We ran DD-RSH-CAM on a substitutional vanadium impurity at the gallium site in luzonite Ga3AlAs4 (alloy with ordered site occupancies) and found that its distance from the V atom to its nearest neighbour, As (charge -1) is 2.53 Å and its displacement of the V atom from the lattice site (charge -1) is 0.16 Å.
We ran DD-PBE0 on r²SCAN geometries on an extra W atom in amorphous HfAl2O5 (charge +3, Fermi level at mid-gap, mean over cells' lowest sites) (remark: not checked against measurements; a learned potential made the glass) and found that its solution energy (against a free W atom) is -5.72 eV.
When Ta(CH3OH)(CH3O)4(NH2)* → Ta(CH3O)4(NH2)* + CH3OH* on the N-terminated ε-TaN(10-11) surface is calculated with r²SCAN+rVV10//rev-vdW-DF2 (remark: the same calculation in rev-vdW-DF2 missed its lab check), the activation barrier from the adsorbed reactant is 0.33 eV.
We ran DFT-HSE06 on La on Hf's site next to a vacancy of O in HfZrO4 [Pc] (polar orthorhombic phase, Hf and Zr in alternate (001) planes, charge 0, spin 1/2, on the O site with 2 Hf and 1 Zr at a mean 2.11 Å, about C1 symmetry, nucleus: Zr with 6 O at 2.04 to 2.23 Å, with the most spin) and found that its net f spin on the atom (in its PAW sphere) is 0.001 electrons.
We ran transition-state theory on r²SCAN+rVV10 on the reaction Zn-O + CH3OH → Zn-OCH3 + H-O of one molecule with one Zn-O bond in amorphous Zn2SiO4 (at one 2.01 Å bond picked as typical, with the attacked Zn bonded to 4 O, and the leaving O to 1 Si and 3 Zn at angles of 95°, 123° and 135° to the bond) (remark: not checked against measurements; a learned potential made the glass; other bonds change too; the search is unsure in glasses with a metal; includes a lasting rearrangement of the glass; no tunnelling or back reaction) and found that its log10 of the rate per bond in s⁻¹ (in equilibrium with the gas at 1 bar, 400 °C) is -17.3 and its log10 of the rate per bond in s⁻¹ (in equilibrium with the gas at 1 bar, 900 °C) is -8.5.
We ran harmonic transition-state theory on r²SCAN+rVV10//rev-vdW-DF2 on (CH3)2NNH2(ads) → N(CH3)2(ads) + NH2(ads) on Ru(0001) at a p-cymene precoverage of 0.6 nm⁻² (1.59 nm² cell, cymene: p-cymene) (remark: the same calculation in rev-vdW-DF2 missed its lab check on clean surfaces' barriers; any barrier to entering the layer is left out; may be too fast, as any rise to the separated fragments isn't counted) and found that its log10 of the reaction probability per collision from the gas (300 °C, if the layer doesn't block it) is 0.0.
We ran rev-vdW-DF2 on the band of the antisymmetric N-C stretch of CH3 bonded to N (mixed with the rock of CH3 bonded to N; the lower in wavenumber of 2 such; one mode per cell) at the reacting site before the step NMe2* + H* → HNMe2 (earlier: HNMe2 dissociates at a bond to H) on bare Ir(111) (1.0 nm² cell) and found that its mean length of the stretching bonds is 1.475 Å.
When aqueous Si(OH)-Ge at a corner of a ten-atom cage cut from silicon and capped with H, as on a (111) face, with Si elsewhere (reactant, before attack at the bond written as a dash) is calculated with B3LYP-D4/C-PCM, the Si-Ge distance (bond to the leaving group) is 2.394 Å.
When a C atom (in a molecule with no bond to the surface; bonded to 2 H, O and C) of intact adsorbed SiMe3(OEt) on Si(100)-2×1 surface saturated with H–Si–Si–OH dimers, all oriented the same way within a row (adsorption density 0.85 nm⁻²) is calculated with r²SCAN+rVV10 (remark: the surface is metastable, as it has a lower form), the bond length C-H is 1.09 Å, the bond length C-O is 1.44 Å, the bond length C-C is 1.51 Å and the height above the adsorbate-free surface's top heavy atom is 2.1 Å.
We ran HSE06 on r²SCAN geometries on an O atom (bonded to 3 In; to 4 In without the defect; 1.86 Å from the defect) at an O vacancy (charge +2; the missing O was bonded to 4 In; nearest metals In at 2.0 Å, In at 2.3 Å, In at 2.3 Å, In at 2.4 Å and Ga at 3.8 Å) in amorphous In-Ga-Zn-O (In:Ga:Zn = 2:3:1) (remark: such values missed their lab check; a learned potential made the glass; includes a lasting rearrangement of the glass) and found that its quadrupole coupling C_Q of ¹⁷O is 6.59 MHz.
When Ni(CH2CHCH2)2* → Ni(CH2CHCH2)(CH2CCH2)* + H* on Si-terminated NiSi2(111) with 7.8 H nm⁻² preadsorbed (A = 1.15 nm²) is calculated with harmonic transition-state theory on RPBE//rev-vdW-DF2 (remark: the layer rearranges into a higher form than its reference, and a lower one may exist; the barrier may be too low, as DFT didn't follow the whole path; may be too fast, as any rise to the separated fragments isn't counted), the log10 of the forward rate constant in s⁻¹ (200 °C) is 0.1, the log10 of the forward rate constant in s⁻¹ (300 °C) is 2.5, the log10 of the forward rate constant in s⁻¹ (400 °C) is 4.2 and the log10 of the reaction probability per collision from the gas (300 °C, if the layer doesn't block it) is -17.0.
When the Si-Si + 2Cl complex at a regular bond near the nitrided SiO2/Si(001) interface (in the silicon, 1.2 Å away from interface 1) is calculated with DFT-r2SCAN (remark: one site in one model; one charge is only metastable; includes a wider rearrangement of the stack; the defect moves or rebonds away from this site; the same calculation in HSE06 missed its lab check), the transition level above valence band of Si (+2/0) is -0.29 eV.
We ran DD-PBE0 on HSE06 geometries on a complex of a substitutional vanadium impurity at the silicon site and a carbon vacancy defect in 4H-carborundum (4H polytype, charge +1, spin 1, on the hexagonal site of C and the hexagonal site of Si, about C3v symmetry, nucleus: Si with 4 C at 1.88 to 1.91 Å, 5.23 Å from the atom with the most spin, mean of 6 alike) and found that its net spin on the atom (in its Voronoi cell) is 0.005 electrons.
When an O atom (bonded to 4 In; 3.70 Å from the defect) at interstitial H (charge +1; as a hydroxyl; nearest metals Zn at 2.4 Å, Ga at 2.5 Å, In at 2.6 Å, In at 2.8 Å and In at 2.9 Å) in amorphous In-Ga-Zn-O (In:Ga:Zn = 4:1:1) is calculated with DFT-r2SCAN (remark: not checked against measurements; a learned potential made the glass; without the cell's charged background, about 0.2 eV higher per unit of positive charge; with the core hole its sign may differ), the initial-state O 1s binding-energy shift (relative to its element's mean in the defect-free film) is 0.33 eV and the initial-state O 1s binding-energy shift (relative to the same atom without the defect) is 0.03 eV.
When gaseous Fe(acac) (name: (acetylacetonato)iron) is calculated with G0W0@ωB97X-D3(BJ)//ωB97X-D3(BJ) (remark: not checked against measurements; a ground state's spin is unsure), the binding energy of occupied level 19 (counted from the highest, with levels of like energy grouped) is 14.4 eV, the binding energy of occupied level 20 (counted from the highest, with levels of like energy grouped) is 14.5 eV, the binding energy of occupied level 21 (counted from the highest, with levels of like energy grouped) is 14.5 eV, the binding energy of occupied level 22 (counted from the highest, with levels of like energy grouped) is 14.8 eV, the binding energy of occupied level 23 (counted from the highest, with levels of like energy grouped) is 15.2 eV and the binding energy of occupied level 24 (counted from the highest, with levels of like energy grouped) is 15.5 eV.
We ran rev-vdW-DF2//r²SCAN+rVV10 on the reaction HF(g) → F(surface) + 1/2 H2(g) on W(100) slab, initially bare, with F surface coverage of 10.0 atoms per square nanometre (cell area 0.80 nm²) (remark: r2SCAN+rVV10 missed its lab check; r2SCAN+rVV10's magnetism here may be an artefact) and found that its mean reaction energy (from zero up to this coverage) is -1.77 eV.